Calculated properties

F_O in low-density a-InGaZnO₄ (4.75 g/cm³), at an O site originally bonded to Ga at 1.88 Å, In at 2.10 Å, In at 2.22 Å, Zn at 2.47 Å, Fermi level at the conduction band minimum, against ½F2 and ½O2 by HISS (remark: a learned potential made the glass; not checked against measurements; one site in one model; may include the glass's own relaxation; includes a lasting rearrangement of the glass) → formation energy of the defect in the -1 charge state -0.81 eV
non-crystalline In-Ga oxide of metal composition In:Ga = 2:1, In atom (bonded to 6 O; 2.98 Å from the defect) at an O vacancy holding one H (charge +1; as H on metal; the missing O was bonded to 4 In; nearest metals In at 2.0 Å, In at 2.3 Å, In at 2.4 Å, In at 2.5 Å and In at 3.3 Å) by HSE06 on r²SCAN geometries (remark: such values missed their lab check, which had only other elements; a learned potential made the glass; includes a lasting rearrangement of the glass) → C_Q (e²qQ/h) of ¹¹⁵In 199 MHz
reaction Ti(CH3)2Cp2* → Ti(CH3)2(Cp)* + (Cp)* on Si-terminated C54-TiSi2(111) precovered with 2.8 (Cp) per nm², 1.82 nm² cell by harmonic transition-state theory on optB88-vdW//rev-vdW-DF2 (remark: the same calculation in rev-vdW-DF2 missed its lab check on clean surfaces' barriers; may be too fast, as any rise to the separated fragments isn't counted) → log10 of the rate constant of the forward reaction in s⁻¹ at 200 °C -10.3, log10 of the rate constant of the forward reaction in s⁻¹ at 300 °C -6.3, log10 of the rate constant of the forward reaction in s⁻¹ at 400 °C -3.5, log10 of the reactive sticking probability at 300 °C, assuming no blocking by the layer -15.6
the reaction Ru(cod)(CO)3* → Ru(cod)(CO)2* + CO* on Ru(0001) precovered with 7.5 NH per nm², 1.59 nm² cell, cod: 1,5-cyclooctadiene by optB88-vdW//rev-vdW-DF2 (remark: the same calculation in rev-vdW-DF2 missed its lab check on clean surfaces' barriers; the layer has a lower arrangement that the search missed) → saddle-point energy with respect to the gaseous reactant -2.91 eV